DFT results

Within r²SCAN+U, EuAgP (space group P63/mmc) is found to have a Curie–Weiss temperature of 5.2 K.
Within r2SCAN, Co3NiZr4 (space group Pmm2) is found to have a Curie–Weiss temperature of 93 K.
Within r²SCAN+U, AuEuGdTe3 (space group P21/m) is found to have a Curie–Weiss temperature of -19 K.
IrRhV2 (space group Amm2) was studied in r2SCAN (remark: The state that began with all its spins parallel has lost its moments, and lies 1.6 meV per spin above this order in r2SCAN, which is far less than parallel spins do in the model. So its spins don't follow the model, and none of these values can be relied on), where its Curie–Weiss temperature equals -212 K.
Within r2SCAN, GeHfMn (space group I4/mmm) (remark: With all its spins parallel, the crystal lies 49 meV per spin above this order in r2SCAN, which is far more than in the model. So its spins don't follow the model, and none of these values can be relied on) is found to have a Curie–Weiss temperature of 2670 K.
Within r2SCAN, Al4Co5Nb (space group P4/mmm) is found to have a Curie–Weiss temperature of -357 K.
Within r2SCAN, CCrNiSi2Y2 (space group Cm) is found to have a Curie–Weiss temperature of 272 K.
Within r2SCAN, Fe2Nb2Y (space group I4/mmm) (remark: The state that began with all its spins parallel has lost its moments, and lies 37 meV per spin above this order in r2SCAN, which is far less than parallel spins do in the model. So its spins don't follow the model, and none of these values can be relied on) is found to have a Curie–Weiss temperature of -475 K.
Within r²SCAN+U, Al9Co2Eu (space group P6/mmm) is found to have a Curie–Weiss temperature of -9.9 K.
C2LaMn2 (space group Fddd) was studied in r2SCAN, where its Curie–Weiss temperature equals -750 K.
Within r2SCAN, SrCuZrS3 (space group Cmcm) is found to have a Curie–Weiss temperature of 0.34 K.
Y2CoCu (space group Amm2) was studied in r2SCAN, where its Curie–Weiss temperature equals 384 K.
Within r2SCAN, Sc3Mg2Co (space group Cmmm) is found to have a Curie–Weiss temperature of 131 K.
Within r²SCAN+U, Au2EuGe2 (space group I4/mmm) is found to have a Curie–Weiss temperature of -35 K.